DFT results

With r²SCAN, we obtain for cubic perovskite BaMoO$_{3}$ (Pm$\bar{3}$m) a Poisson's ratio (Voigt–Reuss–Hill average) of 0.278, a longitudinal acoustic velocity (polycrystalline average) of 6.818 km s⁻¹, a polycrystalline shear wave velocity of 3.780 km s⁻¹ and a θ$_{D}$ from elastic constants of 530.4 K. Calculations on rock-salt ZrN (Fm-3m) with GGA-PBEsol yield a Poisson's ratio (Voigt–Reuss–Hill average) of 0.250, a longitudinal acoustic velocity (polycrystalline average) of 8.104 km s⁻¹, a polycrystalline shear wave velocity of 4.679 km s⁻¹ and a θ$_{D}$ from elastic constants of 679.1 K. As measured, it has a Poisson's ratio of 0.25 and a Debye temperature of 515 K (calorimetric). Calculations on rock-salt SrO (Fm-3m) with r²SCAN yield a Poisson's ratio (Voigt–Reuss–Hill average) of 0.236, a longitudinal acoustic velocity (polycrystalline average) of 5.902 km s⁻¹, a polycrystalline shear wave velocity of 3.469 km s⁻¹ and a θ$_{D}$ from elastic constants of 442.9 K. As measured, it has a Poisson's ratio of 0.21 (cubic, polycrystal, 293 K), a longitudinal speed of sound of 5.817 km/s (rock salt, single crystal, 298 K, Hill average from single-crystal constants, ultrasonic pulse), a transverse speed of sound of 3.423 km/s (rock salt, single crystal, 298 K, Hill average from single-crystal constants, ultrasonic pulse) and a Debye temperature of 438.1 K (rock salt, 298 K, from elastic constants, Hill average of single-crystal elastic constants, ultrasonic pulse). With GGA-PBEsol, we obtain for zinc-blende SiGe (F-43m) a Poisson's ratio (Voigt–Reuss–Hill average) of 0.220, a Vickers hardness predicted by an empirical model of 8.498 GPa, a longitudinal acoustic velocity (polycrystalline average) of 6.339 km s⁻¹, a polycrystalline shear wave velocity of 3.800 km s⁻¹ and a θ$_{D}$ from elastic constants of 450.4 K. Calculations on CSiO$_{4}$ (F$\bar{4}$3m) with GGA-PBE yield a Poisson's ratio (Voigt–Reuss–Hill average) of 0.328, a longitudinal acoustic velocity (polycrystalline average) of 11.31 km s⁻¹, a polycrystalline shear wave velocity of 5.722 km s⁻¹ and a θ$_{D}$ from elastic constants of 800.7 K. Calculations on cubic perovskite GeTiO$_{3}$ with LAK yield a Poisson's ratio (Voigt–Reuss–Hill average) of 0.291, a longitudinal acoustic velocity (polycrystalline average) of 8.081 km s⁻¹, a polycrystalline shear wave velocity of 4.387 km s⁻¹ and a θ$_{D}$ from elastic constants of 638.8 K. With AM05, we obtain for rock-salt hafnium carbide a Poisson's ratio (Voigt–Reuss–Hill average) of 0.197, a longitudinal acoustic velocity (polycrystalline average) of 6.296 km s⁻¹, a polycrystalline shear wave velocity of 3.869 km s⁻¹ and a θ$_{D}$ from elastic constants of 552.9 K. In experiments on it, the Poisson's ratio is 0.17 (rock salt) and the Debye temperature is 549 K (calorimetric, per gram-atom of alloy, low-temperature heat capacity). With GGA-PBE, we obtain for TiNbRu$_{2}$ (Fm$\bar{3}$m) a Poisson's ratio (Voigt–Reuss–Hill average) of 0.366, a longitudinal acoustic velocity (polycrystalline average) of 5.801 km s⁻¹, a polycrystalline shear wave velocity of 2.667 km s⁻¹ and a θ$_{D}$ from elastic constants of 360.4 K.